[PBEsol] Ti2Pt9In (P4/mmm), Mo substituting for Ti, 1 in 4: ΔE_sub = 2.9 eV
[PET-MAD-S 1.6 (machine-learned potential)] Pt2SSe2Te (Cm), N_S defect (site 1 of 2), 1 in 6 (remark: doubtful: it includes the strain energy of another functional's geometry): ΔE_sub = 3.7 eV
[rev-vdW-DF2] SnHgAg2SSe3 (Cm), Au_Hg defect, 1 in 4 (remark: doubtful: it includes the strain energy of another functional's geometry): ΔE_sub = 0.8 eV
[HSE06] Ti5Ta3C4 (Cm), Si substituting for C (next to 2 Ta and 4 Ti), 1 in 8 (remark: doubtful: it includes the strain energy of another functional's geometry): ΔE_sub = 3.6 eV
[LDA] MoSTe (P63mc), N substituting for S, 1 in 8 (remark: doubtful: it includes the strain energy of another functional's geometry): ΔE_sub = 1.5 eV
[r2SCAN] Ga3As2Sb (P31m), Ge substituting for As (site 2 of 2), 1 in 12 (remark: doubtful): ΔE_sub = 1.0 eV
[BEEF-vdW] monoclinic Nb6C5 (C2/m), Hf_Nb defect (site 1 of 2), 1 in 18 (remark: doubtful: it includes the strain energy of another functional's geometry): ΔE_sub = -0.8 eV
[LDA] Ti2Fe3Sb2 (R3m), As substituting for Sb (13-fold site), 1 in 8 (remark: doubtful: it includes the strain energy of another functional's geometry): ΔE_sub = -0.7 eV